Calculated properties

monoclinic zirconium dioxide, Cr_{Zr} center, charge -1, spin 3/2, about C1 symmetry, nucleus: Zr with 7 O at 2.05 to 2.31 Å, 3.3 Å from the atom with the most spin by DFT-HSE06 (remark: hardly checked against measurements for such a metal; the isotropic part is numerically unsure by about 3 MHz; the isotropic part lacks core polarization) → zirconium-91 principal hyperfine coupling (smallest in magnitude) -2.10 MHz, ⁹¹Zr principal hyperfine coupling constant of intermediate magnitude -2.49 MHz, ⁹¹Zr hyperfine interaction tensor eigenvalue of greatest magnitude -3.28 MHz